With DFT (r2SCAN), we obtain for Rh3Pt4 (Immm) a DOS at the Fermi level (SOC included) of 1.57 per eV per atom and an E_coh with spin-orbit coupling of 5.22 eV per atom.

With DFT (r2SCAN), we obtain for MgZrRuIr (F-43m) a mean Bader effective charge QB of Mg of 1.60 e, a mean Bader effective charge QB of Zr of 1.66 e, a mean Bader effective charge QB of Ru of -1.22 e and a mean Bader effective charge QB of Ir of -2.03 e.

Calculations on NaScGeTe3 (P21/m) with r2SCAN+rVV10 yield a mean Bader effective charge QB of Na of 0.86 e, a mean Bader effective charge QB of Sc of 1.70 e, a mean Bader effective charge QB of Ge of 0.26 e and a mean Bader effective charge QB of Te of -0.94 e.

With DFT (r2SCAN), we obtain for Sc₄CuAg₃ (P4/mmm) a C_abs/V of a small sphere in water (400–700 nm) of 27 μm²/μm³ and a C_abs/V of a small sphere in water (700–1350 nm) of 10 μm²/μm³.

Calculations on Heusler LiAg₂In (Fm3̄m) with DFT (r2SCAN) (remark: metallic, and in good metals electrons carry most of the heat) yield a Pugh's ratio B/G of 3.66, a longitudinal sound velocity vL of 3.48 km/s, a speed of sound (transverse waves) of 1.56 km/s, an average sound speed v_avg of 1.76 km/s, a characteristic Debye temperature Θ of 201 K and a minimum phonon thermal conductivity of 0.54 W m⁻¹ K⁻¹.

Calculations on C10H7Br2NO2 (P-1) with r2SCAN+rVV10 yield a formation enthalpy of -0.17 eV per atom.

Calculations on RbNb₂PSe₁₀ (Pc) with r2SCAN+rVV10 yield a me* of 4.00 mₑ.

Calculations on Hf₂ZrRh (P4/mmm) with DFT (r2SCAN) yield a Drude plasma frequency of 4.34 eV, a root-mean-square Fermi velocity of 4.05 ×10⁵ m/s, a ρ0 × λ of 11.2 ×10⁻¹⁶ Ω m², a plasma frequency along the direction where it is lowest of 4.11 eV, a highest plasma frequency ωp in any direction of 4.46 eV and a ρ0λ along the best axis of 11.0 ×10⁻¹⁶ Ω m².

With r2SCAN shifted to the HSE06 gap, we obtain for SrYCuS₃ (P2₁/m) a zero-frequency electronic refractive index of 2.36, an electronic part of the relative permittivity (εel) of 5.56, a 589 nm refractive index of 2.51, a birefringence Δn at long wavelengths of 0.097, a Δn at 589 nm of 0.156 and a threshold energy for direct absorption of 1 per micrometer of 2.58 eV.

Calculations on Ba2Ca (R-3m) with DFT (r2SCAN) yield a maximum ρλ over the transport axes of 120 ×10⁻¹⁶ Ω m².

Calculations on CoCrWO₆ (P4₂nm) with r2SCAN+U yield a me* of 1.10 mₑ.

Calculations on Na₂LiZnCl₅ (Cmc2₁) with DFT (r2SCAN) yield a minimum Zn–Cl interatomic distance of 2.22 Å, a minimum Li–Cl interatomic distance of 2.37 Å and a minimum Na–Cl interatomic distance of 2.78 Å.

With r2SCAN+rVV10, we obtain for Cd(H₂PO₄)₂·2H₂O (P2₁/c) a Cd 4d PDOS per atom integrated over occupied states of 10, a centroid of the occupied Cd 4d PDOS (E_VBM = 0) of -5.47 eV, a H 1s PDOS per atom integrated over occupied states of 0.4, a centroid of the occupied H 1s PDOS (E_VBM = 0) of -7.05 eV, a P 3p PDOS per atom integrated over occupied states of 1.1 and a centroid of the occupied P 3p PDOS (E_VBM = 0) of -5.20 eV.

Calculations on ordered SrI₀.₅Cl₁.₅ (Amm2) with r2SCAN + spin-orbit coupling yield a spin splitting ΔEVB of 0.00 meV and a magnitude of the conduction-band spin splitting of 0.00 meV.

With DFT (r2SCAN), we obtain for CaY2In (P4/mmm) an average Bader volume per Ca atom of 16.4 Å3, an average Bader volume per Y atom of 26.7 Å3 and an average Bader volume per In atom of 49.0 Å3.

With DFT (r2SCAN), we obtain for MgHfCoNi (F-43m) a D(EF) of 0.40 per eV per atom.